r²SCAN predicts that TaPd5Au2 (I4/mmm) has a V/N of 16 Å^3/atom.
r²SCAN0 gives LiCa7(O2)8 (P1) a computed energy gap of 2.9 eV.
r²SCAN+rVV10 gives a neutral V_Te center in MgGa3As3Te (R3m) a M_tot(with vacancy) − M_tot(pristine) of 0.00 μB.
r²SCAN predicts that AlTa2O6 (P4_2/mnm) has a formation energy of -3.1 eV/atom.
r²SCAN gives BaPtAs2 (Cmcm) a magnetic moment of 0.0 μB per atom.
an optimally tuned hybrid with spin-orbit coupling gives parakeldyshite (Na2ZrSi2O7) (P-1) a computed energy gap of 8.1 eV.
r²SCAN+rVV10 predicts that HgCdTeSe (Cc) has a bulk modulus K of 47 GPa.
DD-RSH-CAM gives silicon(IV) oxide (I-42d) a computed energy gap of 11.3 eV. Measurements on SiO2 (phase not stated) find a band gap of 9.0 eV (300 K).